First-principles data

BEEF-vdW gives CoCuSnBi in P3m1 an average DOS within approximately ±0.2 eV of the Fermi level of 0.638 states/eV per atom and a mean carrier speed at the Fermi energy of 4.870 10⁵ m/s.
HISS predicts that Y2GaTe in Cmcm has an average DOS within approximately ±0.2 eV of the Fermi level of 0.456 states/eV per atom.
DFT-r2SCAN gives BaYIn2 in P4/mmm an average DOS within approximately ±0.2 eV of the Fermi level of 0.630 states/eV per atom and a mean carrier speed at the Fermi energy of 4.944 10⁵ m/s.
WC gives Au3Ag3In2(11-20) surface in P3m1 (5.9 Å thick) (remark: doubtful) an average DOS within approximately ±0.2 eV of the Fermi level of 0.420 states/eV per atom.
PBEsol+SOC predicts that the (001) surface of UWC2 in Pnma (5.5 Å film) has an average DOS within approximately ±0.2 eV of the Fermi level of 1.484 states/eV per atom.
MS1 gives MgTaPt2 in P4/mmm an average DOS within approximately ±0.2 eV of the Fermi level of 0.370 states/eV per atom and a mean carrier speed at the Fermi energy of 6.415 10⁵ m/s.
DFT-HSE06 gives a (100) thin film of NiAu5 (~13 Å thick ({100} of the parent tetragonal lattice)) an average DOS within approximately ±0.2 eV of the Fermi level of 0.341 states/eV per atom.
DFT-r2SCAN gives Pd5Ag(0 1 0) surface in Cmmm (11.7 Å thick) an average DOS within approximately ±0.2 eV of the Fermi level of 1.345 states/eV per atom.
DFT-HSE06 gives a (10-10) thin film of RuZn2Si (ca. 10 Å thick, in the ordered crystal's own setting, outermost Ru sites occupied by Rh) (remark: doubtful) an average DOS within approximately ±0.2 eV of the Fermi level of 0.245 states/eV per atom.
DFT-HSE06 predicts that ZrV3C4 in R-3m has an average DOS within approximately ±0.2 eV of the Fermi level of 0.375 states/eV per atom.
DFT-r2SCAN gives Ba3Mg2(1 0 1) surface in P4/mmm (8.4 Å thick) an average DOS within approximately ±0.2 eV of the Fermi level of 1.264 states/eV per atom.
DFT (LDA) predicts that the (110) surface of FePt5 in P4/mmm (7.7 Å film) (remark: doubtful) has an average DOS within approximately ±0.2 eV of the Fermi level of 1.252 states/eV per atom.
DFT-HSE06 gives the (110) surface of Ta4WMo5 in P4/mmm (4.5 Å film) an average DOS within approximately ±0.2 eV of the Fermi level of 0.877 states/eV per atom.
DFT-r2SCAN gives NiCu3Al6(11-20) surface in P3m1 (4.1 Å thick) an average DOS within approximately ±0.2 eV of the Fermi level of 0.345 states/eV per atom.
DFT (LDA) gives a (100) thin film of Pt4Ni4Ga (ca. 8 Å thick, in the ordered crystal's own setting, outermost Ni sites occupied by Au) an average DOS within approximately ±0.2 eV of the Fermi level of 0.986 states/eV per atom.
DFT-HSE06 predicts that a (100) thin film of PdNiP (around 14 Å in thickness, indices relative to the ordered structure's axes) has an average DOS within approximately ±0.2 eV of the Fermi level of 0.296 states/eV per atom.
DFT (LDA) gives a (110) thin film of HfAl (~12 Å thick, outermost Hf replaced by Ta) an average DOS within approximately ±0.2 eV of the Fermi level of 0.708 states/eV per atom.
r2SCAN+rVV10 gives NiAuSn4(0 1 0) surface in P21/c (12.7 Å thick) an average DOS within approximately ±0.2 eV of the Fermi level of 0.476 states/eV per atom.
DFT-HSE06 predicts that YPd2Si2 in I4/mmm has an average DOS within approximately ±0.2 eV of the Fermi level of 0.384 states/eV per atom.
HSE03 gives CaMg3Cu3(0001) surface in P63/m (4.2 Å thick) (remark: doubtful) an average DOS within approximately ±0.2 eV of the Fermi level of 0.397 states/eV per atom.
DFT-HSE06 gives the (010) surface of La2PdIn2 in C2/m (4.0 Å film) an average DOS within approximately ±0.2 eV of the Fermi level of 0.751 states/eV per atom.
DFT-PBEsol predicts that Pt2Sn(1 0 0) surface in I4/mmm (3.9 Å thick) has an average DOS within approximately ±0.2 eV of the Fermi level of 0.459 states/eV per atom.
DFT-r2SCAN gives V2AuS4(1 0 0) surface in Imm2 (4.7 Å thick) an average DOS within approximately ±0.2 eV of the Fermi level of 0.607 states/eV per atom.
DFT-r2SCAN predicts that Y5GeTe4(0 0 1) surface in I4/m (6.0 Å thick) has an average DOS within approximately ±0.2 eV of the Fermi level of 0.519 states/eV per atom.
DFT-PBEsol predicts that RuRh2Co2Al5(0 1 0) surface in Cm (6.2 Å thick) has an average DOS within approximately ±0.2 eV of the Fermi level of 0.709 states/eV per atom.
HLE17 predicts that a sheet of ZrNb2Te6 in C2/m (2 layers) (remark: doubtful: the cells may differ in a second way, such as a distortion that only some of them made, so their differences needn't come from the stated change) has an average DOS within approximately ±0.2 eV of the Fermi level of 0.726 states/eV per atom.
DFT-PBEsol gives Sc3Ir2Zn(1 0 1) surface in P4/mmm (6.1 Å thick) (remark: doubtful) an average DOS within approximately ±0.2 eV of the Fermi level of 1.025 states/eV per atom.
DFT-r2SCAN predicts that MoRh2Zn(1 1 0) surface in P4/mmm (5.9 Å thick) has an average DOS within approximately ±0.2 eV of the Fermi level of 0.973 states/eV per atom.
DFT-PBEsol predicts that VPd(1 1 0) surface in Pnma (5.9 Å thick) has an average DOS within approximately ±0.2 eV of the Fermi level of 1.269 states/eV per atom, an electron spin polarization in an energy window around EF of 11.35 % and a highest spin magnetic moment among all atomic sites of 1.851 μB.
DFT-PBEsol predicts that a (001) thin film of Ni2AuCu8 (around 11 Å in thickness, indices relative to the ordered structure's axes) has an average DOS within approximately ±0.2 eV of the Fermi level of 0.479 states/eV per atom.
BEEF-vdW predicts that AuCu3Al2(0 0 1) surface in I41/amd (11.5 Å thick) (remark: doubtful) has an average DOS within approximately ±0.2 eV of the Fermi level of 0.387 states/eV per atom.
DFT (LDA) predicts that the (111) surface of Pu3Ga in Pm-3m (5.1 Å film) (remark: not the ground state) has an average DOS within approximately ±0.2 eV of the Fermi level of 4.308 states/eV per atom and an electron spin polarization in an energy window around EF of 72.67 %.